## Mg5BiSb2 (Immm)
r²SCAN+rVV10 results
average QTAIM charge of Mg: 1.46 e
average QTAIM charge of Bi: -2.20 e
average QTAIM charge of Sb: -2.55 e

## RbCd(NO$_2$)$_3$ (R3)
r2SCAN results
average QTAIM charge of Rb: 0.92 e
average QTAIM charge of Cd: 1.32 e
average QTAIM charge of N: 0.49 e
average QTAIM charge of O: -0.62 e

## Ba$_2$MgZn$_4$Sn$_3$ (P$\bar{4}$m2)
r2SCAN results
average QTAIM charge of Ba: 1.22 e
average QTAIM charge of Mg: 1.32 e
average QTAIM charge of Zn: -0.40 e
average QTAIM charge of Sn: -0.72 e

## MnCo$_2$Ru (P4/mmm)
r2SCAN results
average QTAIM charge of Mn: 0.60 e
average QTAIM charge of Co: -0.02 e
average QTAIM charge of Ru: -0.57 e

## Y6AmO12 (R-3)
r2SCAN results
average QTAIM charge of Y: 2.24 e
average QTAIM charge of Am: 2.52 e
average QTAIM charge of O: -1.33 e

## PaHCl$_2$ (P6$_3$/mmc)
r²SCAN+rVV10 results
average QTAIM charge of Pa: 2.02 e
average QTAIM charge of H: -0.60 e
average QTAIM charge of Cl: -0.71 e

## Ag$_2$As$_3$Se$_6$ (C2/m)
r2SCAN results
average QTAIM charge of Ag: 0.41 e
average QTAIM charge of As: 0.62 e
average QTAIM charge of Se: -0.45 e

## BaTm2NiO5 (Pnma)
r²SCAN+U results
average QTAIM charge of Ba: 1.54 e
average QTAIM charge of Tm: 2.16 e
average QTAIM charge of Ni: 1.19 e
average QTAIM charge of O: -1.41 e